Calculated properties

According to DFT-PBEsol, a substitutional P impurity at the O site (site 7 of 9) in alpha-La₂W₂O₉ (substitution level 1/18) has a net magnetic moment of the simulation cell (spin only) of 1 μB and a largest on-site spin moment of 0.402 μB.
According to MS-PBEl, a neutral Cl-on-S antisite in K₂SCl₆ (space group No. 225) (36 atoms per supercell) has a net magnetic moment of the simulation cell (spin only) of 0.999 μB and a largest on-site spin moment of 0.302 μB.
At the DFT-PBEsol level, a substitutional In impurity at the Ta site in ferroelectric lithium tantalate (space group No. 161) (substitution level 1/8) shows a net magnetic moment of the simulation cell (spin only) of 2 μB and a largest on-site spin moment of 0.329 μB.
According to r2SCAN+rVV10, Mn substituting for Ga in hexagonal YGaO3 (space group P63cm) (1 in 6) has a net magnetic moment of the simulation cell (spin only) of 4 μB and a largest on-site spin moment of 3.368 μB.
According to hybrid DFT (HSE06), a neutral vacant Cs site in Cs₂ZnSi (space group No. 63) (32 atoms per supercell) (remark: doubtful) has a net magnetic moment of the simulation cell (spin only) of 1 μB.
At the DFT-PBEsol level, Ni substituting for Bi in MgBi2O6 (space group P42/mnm) (1 in 8) (remark: doubtful: the cell isn't fully relaxed) shows a net magnetic moment of the simulation cell (spin only) of 1.004 μB and a largest on-site spin moment of 0.154 μB.
According to hybrid DFT (HSE06), a substitutional Rh impurity at the Hf site in rocksalt hafnium nitride (space group No. 225) (substitution level 1/16) has a net magnetic moment of the simulation cell (spin only) of 2.379 μB and a largest on-site spin moment of 1.658 μB.
At the rev-vdW-DF2 level, a substitutional Mg impurity at the Al site in YAlGeO₅ (space group No. 55) (substitution level 1/4) shows a net magnetic moment of the simulation cell (spin only) of 1 μB and a largest on-site spin moment of 0.337 μB.
At the r2SCAN+rVV10 level, a substitutional Re impurity at the Mn site in MnCl₂Br₂ (space group No. 2) (substitution level 1/6) shows a net magnetic moment of the simulation cell (spin only) of 18 μB and a largest on-site spin moment of 3.262 μB.
At the TM level, a neutral vacant Se site (site 3 of 3) in Ag₂FeGeSe₄ (space group No. 31) (32 atoms per supercell) shows a net magnetic moment of the simulation cell (spin only) of 0.000 μB and a largest on-site spin moment of 3.171 μB.
According to DFT-PBEsol, a neutral vacant O site in kapellasite (H₆Cu₃ZnO₆Cl₂) (36 atoms per supercell) has a net magnetic moment of the simulation cell (spin only) of 4 μB and a largest on-site spin moment of 0.633 μB.
According to DFT (r2SCAN), a neutral vacant Fr site in FrMnF₃ (space group No. 221) (30 atoms per supercell) has a net magnetic moment of the simulation cell (spin only) of 1 μB and a largest on-site spin moment of 4.464 μB.
At the vdW-DF2 level, a neutral vacant Cs site (site 2 of 2) in ordered Cs₀.₆Li₀.₄Br (space group No. 44) (30 atoms per supercell) (remark: doubtful: the moment doesn't fit the electron count, so bands are partly filled on this k-mesh) shows a net magnetic moment of the simulation cell (spin only) of 0.666 μB and a largest on-site spin moment of 0.086 μB.
At the DFT (LDA) level, a substitutional As impurity at the Se site (site 3 of 3) in Cd₅ZnS₃Se₃ (space group No. 146) (substitution level 1/12) (remark: doubtful) shows a net magnetic moment of the simulation cell (spin only) of 0.251 μB and a largest on-site spin moment of 0.039 μB.
At the LDA+U level, a neutral H interstitial in KVS2O8 (space group C2/m) (36-atom cell) shows a net magnetic moment of the simulation cell (spin only) of 7 μB and a largest on-site spin moment of 2.178 μB.
According to hybrid DFT (HSE06), the neutral P self-interstitial in Ga₄Al₄N₇P (space group No. 8) (32 atoms per supercell) (remark: doubtful) has a net magnetic moment of the simulation cell (spin only) of 0.333 μB and a largest on-site spin moment of 0.095 μB.
At the HISS level, a substitutional P impurity at the S site in RbEuS₂ (space group No. 166) (substitution level 1/14) shows a net magnetic moment of the simulation cell (spin only) of 41 μB and a largest on-site spin moment of 6.083 μB.
According to MS0, a substitutional B impurity at the C site in SrCO₃ (strontium carbonate) (space group No. 44) (substitution level 1/8) has a net magnetic moment of the simulation cell (spin only) of 1 μB and a largest on-site spin moment of 0.505 μB.
At the DFT-PBEsol level, Mg substituting for In (site 1 of 2) in ZnIn2GeO6 (space group R3) (1 in 8) (remark: doubtful) shows a net magnetic moment of the simulation cell (spin only) of 0.468 μB and a largest on-site spin moment of 0.027 μB.
According to HISS, a neutral vacant P site (4-fold site) in RbZn₄P₃ (space group No. 166) (32 atoms per supercell) (remark: doubtful) has a net magnetic moment of the simulation cell (spin only) of 0.500 μB and a largest on-site spin moment of 0.051 μB.
According to DFT (r2SCAN), Rb₂AgCrCl₆ (space group No. 1) (remark: doubtful) has a net magnetic moment of the simulation cell (spin only) of 9 μB.
At the DFT (LDA) level, a substitutional Ir impurity at the Nb site in ilmenite-type lithium niobate (space group No. 148) (substitution level 1/8) shows a net magnetic moment of the simulation cell (spin only) of 2 μB and a largest on-site spin moment of 1.016 μB.
According to rev-vdW-DF2, a substitutional As impurity at the Ge site in Ac₂GeI₂ (space group No. 166) (substitution level 1/7) (remark: doubtful) has a net magnetic moment of the simulation cell (spin only) of 0.435 μB and a largest on-site spin moment of 0.009 μB.
At the DFT-PBEsol level, a substitutional Re impurity at the Mg site in orthorhombic magnesium silicon nitride (25% Re doping) (remark: doubtful: the moment doesn't fit the electron count, so bands are partly filled on this k-mesh) shows a net magnetic moment of the simulation cell (spin only) of 1.556 μB and a largest on-site spin moment of 0.721 μB.
At the DFT (r2SCAN) level, a substitutional Ge impurity at the Fe site in Cs₄Fe₂O₅ (space group No. 15) (substitution level 1/8) (remark: not the ground state) shows a net magnetic moment of the simulation cell (spin only) of 34 μB and a largest on-site spin moment of 3.729 μB.
According to DFT-PBEsol, a substitutional Si impurity at the O site in NiO (nickel oxide) (space group No. 166) (substitution level 1/32) has a net magnetic moment of the simulation cell (spin only) of 0.000 μB and a largest on-site spin moment of 1.319 μB.
At the DFT (r2SCAN) level, Fe substituting for Si in tetragonal SiS2 (space group I-42d) (25% Fe) shows a net magnetic moment of the simulation cell (spin only) of 4 μB and a largest on-site spin moment of 3.193 μB.
At the DFT (r2SCAN) level, a substitutional P impurity at the O site (next to 2 Ba and 2 La) in BaLa₂O₄ (space group No. 63) (6.25% P doping) shows a net magnetic moment of the simulation cell (spin only) of 1 μB and a largest on-site spin moment of 0.595 μB.
According to DFT-PBEsol, a substitutional Al impurity at the Si site in Cu₂MnSiS₄ (space group No. 121) (substitution level 1/5) has a net magnetic moment of the simulation cell (spin only) of 24 μB and a largest on-site spin moment of 4.065 μB.
At the LDA+U level, Cl substituting for F in LiSrCuF6 (space group P312) (1 in 18) shows a net magnetic moment of the simulation cell (spin only) of 4 μB and a largest on-site spin moment of 1.107 μB.
According to LDA+U, a neutral vacant Co site in LaCoN₃ (space group No. 2) (30 atoms per supercell) has a net magnetic moment of the simulation cell (spin only) of 5 μB and a largest on-site spin moment of 1.544 μB.
At the Hartree-Fock level, a substitutional Bi impurity at the W site in triclinic copper tungstate (substitution level 1/4) (remark: not the ground state; doubtful) shows a net magnetic moment of the simulation cell (spin only) of 3 μB and a largest on-site spin moment of 1.641 μB.